{"compound": "C30H18N6", "space_group": "P-1", "method": "HSE06", "calculated E_g^dir [eV]": 2.85, "calculated fundamental gap including spin–orbit effects [eV]": 2.85}
{"compound": "NaMnO4", "space_group": "P21/c", "method": "r2SCAN", "electron DOS effective mass [m₀]": 5.1, "effective DOS N_c (T = 300 K) [per cm³]": 2.9e+20, "E_CB2 − E_CB1 [eV]": 0.00, "hole effective mass m_h* [m₀]": 14, "hole DOS effective mass [m₀]": 15, "effective density of states in the valence band at room temperature [per cm³]": 1.5e+21}